First-principles data

Task: estimate the PET-OMat-S (machine-learned potential) result for Mo_{Ru} in CsCl-type RuAl (1 in 16).
Answer: energy of substitution 1.00 eV

Task: estimate the MACE-MPA-0 (machine-learned potential) result for Al substituting for Sn (site 2 of 4) in Au6CuInSn8 in P-3m1 (1 in 24).
Answer: energy of substitution -0.08 eV

Task: estimate the DFT (PBEsol) result for Ir_{Ta} in MAX-phase Ta2GaC (1 in 16).
Answer: energy of substitution 2.30 eV

Task: estimate the r2SCAN meta-GGA result for Cl_{Se} (next to 1 Ti and 2 Zr) in ZrTiSe4 in P2/m (1 in 16) (remark: doubtful: it includes the strain energy of another functional's geometry).
Answer: energy of substitution -0.90 eV

Task: estimate the r2SCAN meta-GGA result for substitutional vanadium on the Ti site in TiNbCo5Al in P4/mmm (1 in 4).
Answer: energy of substitution 0.80 eV

Q: What does MACE-MPA-0+D3(BJ) (machine-learned potential) give for I substituting for S (site 2 of 5) in Hf4ZrS5Se5 in P3m1 (1 in 15)?
A: The energy of substitution is 0.39 eV.

Q: What does DFT-LDA give for Al_{Si} in ZrCoSi in Pnma (1 in 8) (remark: doubtful: it includes the strain energy of another functional's geometry)?
A: The energy of substitution is 1.41 eV.

Q: What does rVV10 give for Hf_{Ta} in TaCoSi in F-43m (1 in 8)?
A: The energy of substitution is 0.26 eV.